r2SCAN+U run on EuRu2P2 [I4/mmm] finished: magnetic Curie temperature = 28 K, molecular-field ordering temperature = 34 K, θ_CW = 34 K, spin wave (SW) bandwidth W_SW = 3.2 meV
r2SCAN run on Na2BaGdF8 [I-4m2] finished: magnetic Curie temperature = 75 K, molecular-field ordering temperature = 87 K, θ_CW = 87 K, spin wave (SW) bandwidth W_SW = 11 meV
r2SCAN run on Sc6Sn2Ge [P-62m] finished: magnetic Curie temperature = 688 K, magnon stiffness = 590 meV Å², magnetic exchange stiffness (A_ex) = 6.8 pJ/m
r2SCAN run on VCoNiZn [P4mm] finished: magnetic Curie temperature = 179 K, θ_CW = 181 K
r2SCAN run on HgIrCl6 [C2] finished: magnetic Curie temperature = 102 K, molecular-field ordering temperature = 157 K, θ_CW = 157 K
r2SCAN run on YZrFe4Si4 [P4/mmm] finished: magnetic Curie temperature = 940 K
r2SCAN run on NiRhIr [C2/m] finished: magnetic Curie temperature = 124 K, molecular-field ordering temperature = 177 K, θ_CW = 160 K
r2SCAN run on Ca2CuRuO6 [P2_1/c] finished: magnetic Curie temperature = 272 K, molecular-field ordering temperature = 343 K, θ_CW = -207 K, spin wave (SW) bandwidth W_SW = 157 meV, magnon stiffness = 1240 meV Å², magnetic exchange stiffness (A_ex) = 4.5 pJ/m
r2SCAN run on Y6RhSn2 [P-62m] finished: magnetic Curie temperature = 114 K, molecular-field ordering temperature = 227 K, spin wave (SW) bandwidth W_SW = 249 meV
r2SCAN run on LiV2F6 [P42/mnm] finished: magnetic Curie temperature = 140 K, molecular-field ordering temperature = 206 K, θ_CW = 206 K, spin wave (SW) bandwidth W_SW = 87 meV, magnon stiffness = 84 meV Å², magnetic exchange stiffness (A_ex) = 1.7 pJ/m